Relaxed structures from a DFT study of CH3C(CH)N adsorbed on Al/Cu-terminated θ-CuAl2(101)

They can include metastable forms and reference structures, such as a clean host or a free molecule. Learned potentials proposed many of the starting structures, and made any amorphous part.

A slab (Al48C3Cu24H4N), relaxed in rev-vdW-DF2 with the first 30 atoms held:
80
Lattice="12.0884 0 0 -3.0221 11.6434 0 0 0 22.5" pbc="T T F"
Al 3.979 2.763 6
Al 10.023 2.763 6
Al 0.957 6.644 6
Al 7.001 6.644 6
Al -2.065 10.525 6
Al 3.979 10.525 6
Cu 0 1.254 6.348
Cu 6.044 1.254 6.348
Cu 3.022 5.135 6.348
Cu 9.066 5.135 6.348
Cu 0 9.016 6.348
Cu 6.044 9.016 6.348
Al 0.957 3.626 6.696
Al 7.001 3.626 6.696
Al 3.979 7.507 6.696
Al 10.023 7.507 6.696
Al 0.957 11.388 6.696
Al 7.001 11.388 6.696
Al 2.065 1.235 7.896
Al 8.11 1.235 7.896
Al -0.957 5.116 7.896
Al 5.088 5.116 7.896
Al 2.065 8.997 7.896
Al 8.11 8.997 7.896
Cu 3.022 3.607 8.244
Cu 9.066 3.607 8.244
Cu 0 7.488 8.244
Cu 6.044 7.488 8.244
Cu 3.022 11.369 8.244
Cu 9.066 11.369 8.244
Al 5.062 2.089 8.591
Al 11.115 2.08 8.599
Al 2.051 5.951 8.603
Al 8.117 5.97 8.578
Al -0.992 9.845 8.599
Al 5.065 9.842 8.582
Al 0.965 3.566 9.745
Al 6.997 3.59 9.736
Al 3.963 7.462 9.748
Al 6.947 11.337 9.733
Al 10.032 7.462 9.8
Al 0.979 11.334 9.762
Cu 3.001 2.046 10.135
Cu 9.04 2.067 10.127
Cu -0.011 5.916 10.148
Cu 6.041 5.942 10.119
Cu 3.058 9.821 10.176
Cu 8.994 9.804 10.166
Al 0.95 0.526 10.5
Al 6.954 0.589 10.472
Al 3.965 4.431 10.519
Al 10.091 4.351 10.464
Al 0.964 8.245 10.479
Al 7.045 8.243 10.605
Al 8.14 5.803 11.563
Al -0.963 9.798 11.571
Al 11.048 2.03 11.719
Al 5.011 2.071 11.679
Al 2.06 5.869 11.689
Cu 3.056 0.448 12.029
Cu 8.975 0.516 12.009
Cu 0.049 4.28 12.032
Cu 6.031 4.418 12.037
Cu 2.93 8.183 12.027
Al 4.892 9.948 11.993
Cu 9.179 8.177 12.116
Al 8.059 10.948 12.223
Al 1.756 2.585 12.346
Al 7.668 2.613 12.332
Al 4.974 6.816 12.264
Al -1.317 6.342 12.365
N 6.113 8.475 12.402
Al 1.67 10.305 12.36
C 7.044 8.559 13.478
C 8.088 9.471 13.522
H 6.65 6.599 14.334
H 8.654 9.481 14.461
C 6.752 7.656 14.647
H 5.788 7.947 15.1
H 7.537 7.718 15.411

A slab (Al48C3Cu24H4N), relaxed in rev-vdW-DF2 with the first 30 atoms held:
80
Lattice="12.0884 0 0 -3.0221 11.6434 0 0 0 22.5" pbc="T T F"
Al 3.979 2.763 6
Al 10.023 2.763 6
Al 0.957 6.644 6
Al 7.001 6.644 6
Al -2.065 10.525 6
Al 3.979 10.525 6
Cu 0 1.254 6.348
Cu 6.044 1.254 6.348
Cu 3.022 5.135 6.348
Cu 9.066 5.135 6.348
Cu 0 9.016 6.348
Cu 6.044 9.016 6.348
Al 0.957 3.626 6.696
Al 7.001 3.626 6.696
Al 3.979 7.507 6.696
Al 10.023 7.507 6.696
Al 0.957 11.388 6.696
Al 7.001 11.388 6.696
Al 2.065 1.235 7.896
Al 8.11 1.235 7.896
Al -0.957 5.116 7.896
Al 5.088 5.116 7.896
Al 2.065 8.997 7.896
Al 8.11 8.997 7.896
Cu 3.022 3.607 8.244
Cu 9.066 3.607 8.244
Cu 0 7.488 8.244
Cu 6.044 7.488 8.244
Cu 3.022 11.369 8.244
Cu 9.066 11.369 8.244
Al 5.058 2.08 8.586
Al 11.132 2.09 8.608
Al 8.086 5.943 8.597
Al 2.032 5.968 8.598
Al -0.986 9.834 8.607
Al 5.077 9.848 8.602
Al 0.97 11.336 9.73
Al 7.006 3.548 9.752
Al 0.957 3.593 9.779
Al 3.981 7.436 9.756
Al 9.997 7.449 9.751
Al 7.012 11.33 9.755
Cu 9.064 2.04 10.132
Cu 6.006 5.9 10.128
Cu 3.031 9.808 10.14
Cu 2.984 2.021 10.156
Cu -0.034 5.967 10.177
Cu 9.063 9.797 10.175
Al 7.026 0.504 10.501
Al 3.963 4.355 10.514
Al 10.061 4.38 10.506
Al 0.98 8.298 10.475
Al 6.936 8.283 10.488
Al 0.955 0.451 10.552
Al 8.054 5.764 11.616
Al 5.041 1.965 11.656
Al 11.073 2.007 11.696
Al 2.031 5.888 11.67
Al 5.086 9.818 11.69
Al -0.959 9.705 11.77
Cu 3.036 0.4 12.043
Cu 9.094 0.449 12.036
Cu 6.032 4.279 12.026
Cu 8.788 8.07 12.022
Cu 3.07 8.202 12.028
Cu 0.011 4.338 12.079
Al 1.668 2.53 12.342
Al 7.719 2.531 12.343
Al 4.701 6.395 12.337
Al 1.758 10.359 12.306
Al 8.018 10.647 12.336
Al -1.091 6.589 12.378
N -1.44 8.36 13.054
C 8.619 9.488 13.839
C 9.679 8.608 14.041
H 7.907 9.5 14.676
H 9.892 6.73 15.075
C 9.829 7.808 15.307
H -1.312 8.081 15.798
H 8.998 7.971 16.003

A slab (Al48C3Cu24H4N), relaxed in rev-vdW-DF2 with the first 30 atoms held:
80
Lattice="12.0884 0 0 -3.0221 11.6434 0 0 0 22.5" pbc="T T F"
Al 3.979 2.763 6
Al 10.023 2.763 6
Al 0.957 6.644 6
Al 7.001 6.644 6
Al -2.065 10.525 6
Al 3.979 10.525 6
Cu 0 1.254 6.348
Cu 6.044 1.254 6.348
Cu 3.022 5.135 6.348
Cu 9.066 5.135 6.348
Cu 0 9.016 6.348
Cu 6.044 9.016 6.348
Al 0.957 3.626 6.696
Al 7.001 3.626 6.696
Al 3.979 7.507 6.696
Al 10.023 7.507 6.696
Al 0.957 11.388 6.696
Al 7.001 11.388 6.696
Al 2.065 1.235 7.896
Al 8.11 1.235 7.896
Al -0.957 5.116 7.896
Al 5.088 5.116 7.896
Al 2.065 8.997 7.896
Al 8.11 8.997 7.896
Cu 3.022 3.607 8.244
Cu 9.066 3.607 8.244
Cu 0 7.488 8.244
Cu 6.044 7.488 8.244
Cu 3.022 11.369 8.244
Cu 9.066 11.369 8.244
Al 5.071 2.087 8.582
Al 11.074 2.071 8.595
Al 2.033 5.954 8.569
Al 8.097 5.98 8.573
Al 5.052 9.831 8.577
Al -0.972 9.85 8.576
Al 0.95 3.552 9.738
Al 6.989 3.588 9.748
Al 3.983 7.456 9.718
Al 7.02 11.293 9.733
Al 0.945 11.351 9.73
Al 10.042 7.444 9.765
Cu 2.991 2.031 10.135
Cu -0.019 5.901 10.141
Cu 6.037 5.949 10.121
Cu 9.048 9.792 10.132
Cu 8.988 2.011 10.192
Cu 2.989 9.819 10.181
Al 3.943 4.509 10.442
Al 0.991 8.162 10.449
Al 0.991 0.465 10.543
Al 10.025 4.37 10.485
Al 7.058 8.228 10.471
Al 7.054 0.382 10.633
Al 11.112 2.024 11.621
Al -1.071 9.7 11.616
Al 5.09 9.655 11.62
Al 4.847 2.288 11.669
Al 1.99 5.848 11.703
Al 8.071 5.857 11.653
Cu 9.259 0.364 11.999
Cu 0.007 4.306 12.035
Cu 6.062 4.401 12.014
Cu 3.042 8.131 11.991
Cu 9.091 8.132 12.033
Cu 3.051 0.459 12.107
Al 1.512 10.075 12.189
N 6.265 1.166 12.305
Al 1.665 2.563 12.335
Al 7.702 2.588 12.319
Al -1.369 6.356 12.356
Al 4.72 6.442 12.353
Al 7.735 10.165 12.38
C 5.792 0.525 13.442
C 1.479 11.638 13.49
H 4.633 11.621 14.342
H 1.16 11.301 14.486
C 6.711 0.481 14.624
H 6.988 1.509 14.927
H 3.24 11.605 15.479

A slab (Al48C3Cu24H4N), relaxed in rev-vdW-DF2 with the first 30 atoms held:
80
Lattice="12.0884 0 0 -3.0221 11.6434 0 0 0 22.5" pbc="T T F"
Al 3.979 2.763 6
Al 10.023 2.763 6
Al 0.957 6.644 6
Al 7.001 6.644 6
Al -2.065 10.525 6
Al 3.979 10.525 6
Cu 0 1.254 6.348
Cu 6.044 1.254 6.348
Cu 3.022 5.135 6.348
Cu 9.066 5.135 6.348
Cu 0 9.016 6.348
Cu 6.044 9.016 6.348
Al 0.957 3.626 6.696
Al 7.001 3.626 6.696
Al 3.979 7.507 6.696
Al 10.023 7.507 6.696
Al 0.957 11.388 6.696
Al 7.001 11.388 6.696
Al 2.065 1.235 7.896
Al 8.11 1.235 7.896
Al -0.957 5.116 7.896
Al 5.088 5.116 7.896
Al 2.065 8.997 7.896
Al 8.11 8.997 7.896
Cu 3.022 3.607 8.244
Cu 9.066 3.607 8.244
Cu 0 7.488 8.244
Cu 6.044 7.488 8.244
Cu 3.022 11.369 8.244
Cu 9.066 11.369 8.244
Al 5.072 2.087 8.582
Al 11.074 2.071 8.594
Al 2.033 5.954 8.569
Al 8.097 5.98 8.573
Al -0.972 9.85 8.576
Al 5.052 9.831 8.577
Al 0.95 3.552 9.738
Al 6.989 3.587 9.748
Al 3.983 7.455 9.718
Al 7.02 11.293 9.732
Al 0.945 11.351 9.73
Al 10.042 7.443 9.765
Cu 2.992 2.031 10.135
Cu -0.019 5.901 10.141
Cu 6.037 5.948 10.121
Cu 9.048 9.791 10.132
Cu 8.988 2.011 10.192
Cu 2.989 9.818 10.181
Al 3.944 4.507 10.442
Al 0.992 8.161 10.448
Al 0.991 0.464 10.544
Al 10.026 4.37 10.485
Al 7.059 8.227 10.47
Al 7.054 0.382 10.633
Al 11.112 2.024 11.62
Al -1.072 9.7 11.616
Al 5.091 9.654 11.618
Al 4.846 2.287 11.672
Al 1.991 5.847 11.702
Al 8.071 5.857 11.653
Cu 9.26 0.364 11.999
Cu 0.007 4.306 12.035
Cu 6.063 4.399 12.014
Cu 3.042 8.13 11.991
Cu 9.091 8.131 12.033
Cu 3.051 0.459 12.108
Al 1.511 10.074 12.188
N 6.264 1.163 12.305
Al 1.665 2.562 12.335
Al 7.701 2.585 12.32
Al -1.369 6.355 12.356
Al 4.72 6.441 12.353
Al 7.736 10.164 12.379
C 5.794 0.517 13.44
C 1.478 11.637 13.49
H 4.635 11.598 14.328
H 1.16 11.297 14.485
C 6.718 0.46 14.618
H 7 1.484 14.927
H 3.247 11.58 15.47
